| formula | symmetry | theory | modulus of rigidity (G) [GPa] | tensile modulus [GPa] | Poisson coefficient | D_calc [g cm⁻³] | bulk modulus (K) [GPa] | AU |
|---|---|---|---|---|---|---|---|---|
| monoclinic Sc6SeTe2 | C2/m | r2SCAN | 43.1 | 108 | 0.26 | 4.89 | 73.3 | 0.68 |